{"compound": "Ca3Ni3Cu", "space_group": "Cmcm", "method": "r2SCAN meta-GGA", "C44 [GPa]": 30.2, "C55 [GPa]": 33.4, "C66 [GPa]": 29.7}
{"compound": "Ta2Nb5Pd2", "space_group": "P-1", "method": "r2SCAN meta-GGA", "interband part of Im ε(ω) at a photon energy of 3 eV": 18, "interband part of Im ε(ω) at a photon energy of 5 eV": 13}
{"compound": "Zn2P2S6", "space_group": "C2/m", "method": "r2SCAN+rVV10", "3d-projected electron count per Zn site in the occupied bands": 10, "occupied Zn 3d band center relative to the valence band maximum [eV]": -6.35, "3p-projected electron count per P site in the occupied bands": 2.9, "3p-projected electron count per S site in the occupied bands": 4.7, "occupied S 3p band center relative to the valence band maximum [eV]": -2.84}
{"compound": "C3H4BN2Cl3", "space_group": "P-1", "method": "r2SCAN with spin–orbit coupling", "spin splitting ΔEVB [meV]": 0.00, "α (VB spin splitting) [eV Å]": 0.00, "conduction band spin-splitting energy [meV]": 0.00, "linear spin-splitting coefficient of the conduction band [eV Å]": 0.00}
{"compound": "TiAuZn", "space_group": "P63/mmc", "method": "r2SCAN meta-GGA", "average volume per atom [Å³ per atom]": 15.8}
{"compound": "Sc6IrAl5", "space_group": "Cmmm", "method": "r2SCAN meta-GGA", "density of states at the Fermi energy [per eV per atom]": 0.32}
{"compound": "InAlTe3", "space_group": "P21/c", "method": "r2SCAN with spin–orbit coupling", "spin splitting ΔEVB [meV]": 0.00, "α (VB spin splitting) [eV Å]": 0.00, "conduction band spin-splitting energy [meV]": 0.00, "linear spin-splitting coefficient of the conduction band [eV Å]": 0.00}
{"compound": "PdAgAu2", "space_group": "Fm-3m", "method": "r2SCAN meta-GGA", "volume-normalised absorption cross-section of a small spherical particle in water over 400–700 nm [μm²/μm³]": 23, "volume-normalised absorption cross-section of a small spherical particle in water over 700–1350 nm [μm²/μm³]": 5.7}
{"compound": "AcRh3Sn2", "space_group": "P6/mmm", "method": "r2SCAN meta-GGA", "free-carrier plasma frequency [eV]": 4.23, "√⟨v_F²⟩ [×10⁵ m/s]": 6.46, "ρλ [×10⁻¹⁶ Ω m²]": 20.3, "minimum plasma frequency [eV]": 2.45, "largest principal value of ωp [eV]": 6.45, "product of bulk resistivity and mean free path (ρ0λ) along the optimal axis [×10⁻¹⁶ Ω m²]": 9.86}
{"compound": "Zr2CuGa2", "space_group": "P4/mbm", "method": "r2SCAN meta-GGA", "density of states at the Fermi energy [per eV per atom]": 0.39}
{"compound": "Sc2TiSe4", "space_group": "C2/m", "method": "r2SCAN meta-GGA", "effective electron mass at 8° to the c direction [m_0]": 0.83, "me*[010] [m_0]": 1.6, "conduction-band effective mass 8° off the bc-plane normal [m_0]": 1.9}
{"compound": "CaRh2Sb2", "space_group": "C2/m", "method": "r2SCAN meta-GGA", "reflectance (λ = 450 nm) [%]": 41, "reflectance (λ = 550 nm) [%]": 47, "reflectance (λ = 633 nm) [%]": 48, "reflectance (λ = 650 nm) [%]": 48}
{"compound": "Ag2ThBr8", "space_group": "C2/m", "method": "HSE06 hybrid DFT", "calculated band gap [eV]": 2.72}
{"compound": "EuAuSb", "space_group": "P63/mmc", "method": "r2SCAN+rVV10", "mean imaginary part of the interband dielectric function from 800 to 2500 nm": 14}
{"compound": "Rb4CaNp3O12", "space_group": "Im-3m", "method": "r2SCAN+U", "calculated band gap [eV]": 2.41}
{"compound": "ZrPt9Sn2", "space_group": "P4/mmm", "method": "r2SCAN meta-GGA", "wavelength of the reflectance dip [nm]": 720, "reflectance R(λ_dip) [%]": 55}